| Formula | Symmetry | Case | Method | Remark | Result |
|---|---|---|---|---|---|
| CaPbSn2TeS3 | C2/m, monoclinic | - | MACE-MPA-0 (machine-learned potential) | doubtful: the cell and its end members may not have kept one structure | energy of mixing from CaPbSn2Te4 and CaPbSn2S4 in the Imma structure 68.21 meV/atom |
| PdPtPTe3 | C2/m, monoclinic | - | hybrid DFT (HSE06) | doubtful: it includes the strain energy of another functional's geometry | formation energy -0.31 eV per atom |
| CdIn2SnO6 | R3 | Pb substituting for In (site 1 of 2), 1 in 6 | hybrid DFT (HSE06) | doubtful: it includes the strain energy of another functional's geometry | substitution energy 2.90 eV |
| RhNiCu6 | P4/mmm, tetragonal | - | DFT-LDA | - | density of states within about 0.4 eV of the Fermi level 0.787 states/eV per atom |
| La3CBi | Pm-3m, cubic | - | DFT (r2SCAN) | - | volume 28.5 Å³ per atom |
| In3Se4 | P-43m, cubic | S_Se center, 1-in-16 replacement | DFT (PBEsol) | - | density of states within about 0.4 eV of the Fermi level 0.368 states/eV per atom |
| La5PtZn4(110) | P4/mmm, tetragonal | 10.4-Å-thick slab | hybrid DFT (HSE06) | - | calculated band gap 0.00 eV |
| Bi5SbTe2S7 | Cm, monoclinic | - | r2SCAN+D3(BJ) | - | density 6.537 g/cm³; mean distance to the nearest neighbour 2.769 Å; lattice constant a 21.17 Å; lattice constant b 4.077 Å; lattice constant c 9.953 Å; β of the conventional cell 103.2 ° |
| MnPd2Ga | - | (100)-cut slab, ~8 Å thick ({110} of the parent tetragonal lattice) | DFT (PBEsol) | doubtful | density of states within about 0.2 eV of the Fermi level 0.555 states/eV per atom; spin polarisation near the Fermi level -7.07 % |
| SrCaNCl(11-20) | R3m, rhombohedral | 3.7-Å-thick slab | SCAN+rVV10 | - | electron affinity 1.48 eV |
| ZrZn3 | Pm-3m, cubic | neutral Zn_Zr center, supercell of 32 atoms | hybrid DFT (HSE06) | - | density of states within about 0.4 eV of the Fermi level 0.499 states/eV per atom |
| ordered Mg0.2Zn0.8Pt(101) | P4/mmm, tetragonal | 8.5-Å-thick slab | DFT (r2SCAN) | - | surface energy 1.83 J/m² |
| Ag4GaSn | C2/m, monoclinic | - | DFT (r2SCAN) | - | lattice constant a 7.159 Å; lattice constant b 17.60 Å; lattice constant c 4.761 Å |
| BaCu2GeS4 | P3121 | neutral Cu vacancy, 24-atom cell, from the pure elements | r2SCAN+D3(BJ)-ATM | - | formation energy 0.88 eV |
| ZrVCu2Ge4 | P4mm, tetragonal | Al_Ge center (next to 4 Cu and 4 V), 1-in-16 replacement | DFT (r2SCAN) | - | density of states within about 0.4 eV of the Fermi level 0.328 states/eV per atom |
| Cu2HgSiS4 | Pmn2_1, orthorhombic | Co_Hg center, 1-in-4 replacement | r2SCAN+rVV10 | - | substitution energy -0.41 eV |